Simulation summary

When Cu3AsS4 in Pc is calculated with r2SCAN, the density is 4.463 g/cm³, the mean distance to the nearest neighbour is 2.245 Å, the lattice constant a is 6.051 Å, the lattice constant b is 7.110 Å, the lattice constant c is 6.840 Å and the β of the conventional cell is 95.20 °. Measurements on Cu3AsS4 (enargite, Pmn21) find a density of 4.45 g/cm³ (natural mineral). We ran SCAN+rVV10 on tetragonal InMg4Pd3 in No. 123 and found that its density of states within about 0.2 eV of the Fermi level is 0.325 states/eV per atom.